First-principles data

Task: estimate the LDA result for magnesium zinc telluride (Mg2ZnTe3) (Cmc2_1, No. 36) (remark: doubtful: it includes the strain energy of another functional's geometry).
Answer: mixing energy relative to ZnTe and MgTe in the P63mc structure 10.91 meV atom⁻¹